First-principles data

When SrLaZn2Si2 [P-3m1] is calculated with DFT (PBEsol), the lowest zone-center optical phonon frequency (negative if imaginary) is 94.55 cm-1.
When tetragonal Y-Hf-Ir compound YHfIr₂ [P4/mmm] is calculated with DFT (PBEsol), the lowest zone-center optical phonon frequency (negative if imaginary) is 86.04 cm-1.
When tetragonal Hf-Pd compound Hf₃Pd₅ [P4/mmm] is calculated with MACE-MPA-0 (machine-learned potential), the lowest zone-center optical phonon frequency (negative if imaginary) is 52.64 cm-1.
When hexagonal Ir-Zn compound Ir₃Zn [P6̄m2] is calculated with MACE-MPA-0 (machine-learned potential), the lowest zone-center optical phonon frequency (negative if imaginary) is 64.53 cm-1.
We ran rVV10 on monoclinic magnesium scandium bromide MgSc₂Br₆ [C2/m] and found that its lowest zone-center optical phonon frequency (negative if imaginary) is 55.73 cm-1.
We ran MACE-MPA-0 (machine-learned potential) on monoclinic Rh-Co compound RhCo [C2/m] and found that its lowest zone-center optical phonon frequency (negative if imaginary) is 99.94 cm-1.
When TaRh4Al5 [P4/mmm] is calculated with MACE-MPA-0 (machine-learned potential), the lowest zone-center optical phonon frequency (negative if imaginary) is 66.95 cm-1.
When tetragonal Nb-Au-Ag compound NbAu₂Ag [P4/mmm] is calculated with PET-OMat-S (machine-learned potential), the lowest zone-center optical phonon frequency (negative if imaginary) is 71.76 cm-1.
When Zn3Se2Te [Cc] is calculated with PET-OMAD-S (machine-learned potential), the lowest zone-center optical phonon frequency (negative if imaginary) is 45.90 cm-1.
We ran DFT (PBEsol) on monoclinic nickel silver selenide NiAgSe₃ [C2/m] and found that its lowest zone-center optical phonon frequency (negative if imaginary) is 54.88 cm-1.
We ran SevenNet-l3i5 (machine-learned potential) on orthorhombic yttrium manganese silicide YMn₄Si₂ [Cmmm] and found that its lowest zone-center optical phonon frequency (negative if imaginary) is 110.8 cm-1.
We ran DFT (PBEsol) on trigonal calcium yttrium copper germanide CaYCu₂Ge₂ [P3̄m1] and found that its lowest zone-center optical phonon frequency (negative if imaginary) is 33.01 cm-1.
When orthorhombic zirconium ruthenium palladium silicide Zr₂Ru₃PdSi₃ [Amm2] is calculated with PET-OMAD-S (machine-learned potential), the lowest zone-center optical phonon frequency (negative if imaginary) is 112.4 cm-1.
We ran PET-OMat-S (machine-learned potential) on CrFe2Rh3 [Cmmm] and found that its lowest zone-center optical phonon frequency (negative if imaginary) is 104.8 cm-1.
We ran SevenNet-l3i5 (machine-learned potential) on Sc4CS3 [I4/mmm] and found that its lowest zone-center optical phonon frequency (negative if imaginary) is 129.0 cm-1.
When Ta2CSb2 [R-3m] is calculated with rVV10, the lowest zone-center optical phonon frequency (negative if imaginary) is 54.32 cm-1.
When tetragonal CdHg₄Se₄Te [I4̄m2] is calculated with Stillinger-Weber (force field), the lowest zone-center optical phonon frequency (negative if imaginary) is 34.83 cm-1.
We ran PET-OMat-S (machine-learned potential) on CaAuGa [Imm2] and found that its lowest zone-center optical phonon frequency (negative if imaginary) is 54.65 cm-1.
When tetragonal Nb-Rh-Zn compound Nb₂Rh₃Zn [P4/mmm] is calculated with DFT (PBEsol), the lowest zone-center optical phonon frequency (negative if imaginary) is 94.14 cm-1.
When rhombohedral barium gold germanide BaAu₆Ge [R3̄m] is calculated with DFT (PBEsol), the lowest zone-center optical phonon frequency (negative if imaginary) is 38.94 cm-1.
We ran DFT (PBEsol) on Co2Ni2Cu3 [R-3m] and found that its lowest zone-center optical phonon frequency (negative if imaginary) is 61.14 cm-1.
We ran PET-OMat-S (machine-learned potential) on hexagonal Ta-Co-Al compound Ta₂CoAl₃ [P6₃/mmc] and found that its lowest zone-center optical phonon frequency (negative if imaginary) is 83.88 cm-1.
We ran DFT (PBEsol) on orthorhombic Ni₅GeAs₂ [Immm] and found that its lowest zone-center optical phonon frequency (negative if imaginary) is 72.39 cm-1.
When Sc2Co2Si [C2/c] is calculated with DFT (PBEsol), the lowest zone-center optical phonon frequency (negative if imaginary) is 125.7 cm-1.